Computed values

Task: estimate the r²SCAN on r²SCAN+rVV10 geometries result for the adsorbed product of the step Zr-O-H* + HfCl4 → Zr-O-HfCl3* + HCl (earlier: ZrCl4 binds at O-H and loses Cl as HCl, then H2O replaces the grafted group's Cl with OH, releasing HCl (three times)) on α-cristobalite SiO<sub>2</sub>(101) with 4.9 Q³ silanols/nm² (coverage 0.61 per nm²) (remark: the product may have lower forms).
Answer: adsorbate-induced vacuum level shift relative to the adsorbate-free surface -0.05 eV